Computed values

MgHg3Zn2Te6 in P3m1 | DFT-LDA | calculated bandgap 0.00 eV
TiPtSi2 in Pmn21, -2% biaxial strain in the (100) plane | PET-MAD-S 1.6 (machine-learned potential) | mean atomic volume 14.1 A^3/atom
SrPbHf2O6 in I-42m | WC | calculated bandgap 3.41 eV
Ga2Al5As7 in C2, C2 order with 52% unlike pairs | GFN1-xTB (tight binding) | mean atomic volume 22.3 A^3/atom